First-principles data

crystal	system	theory	remark	ionization energy [eV]
PtSeTe	sheet, two layers, turned 180°, Te over Se	PBE+D3(BJ)	doubtful	5.5
WSeTe	freestanding sheet, two layers, parallel, Te over a hollow	DFT (LDA)	doubtful	5.2
MoS2	freestanding sheet, two layers, turned 180°, S over Mo	vdW-DF-cx	-	5.5
PbI2	freestanding sheet, two layers, parallel, I over a deeper I	PBE+D3(BJ)	-	6.3
BiSbSTe2	freestanding sheet, two layers, turned 180°, Te over Te	r²SCAN+D3(BJ)	doubtful	6.2
CdBr2	sheet, two layers, parallel, Br over Cd	DFT (LDA)	-	7.2
PbBr2	sheet, two layers, parallel, Br over a deeper Br	HSE06@PBE	-	7.5
Bi2Se2Te	sheet, two layers, parallel, Se over Se	HSE06@PBE	-	6.0